According to DFT (LDA), the Ruddlesden-Popper phase Sr₃Ti₂O₇ ((001) film at -3% biaxial strain, space group Ccce, the ideal Ruddlesden-Popper cell's axes a ≤ b) (remark: not checked against measurements) has a length of lattice vector a of 3.734 angstrom, a unit-cell edge length b of 3.734 angstrom, a unit-cell edge length c of 20.624 angstrom, a formula-unit volume of 143.79 Å^3 and an avg. ∠M–X–M (X = anion linking MX₆ octahedra) of 166.6 deg.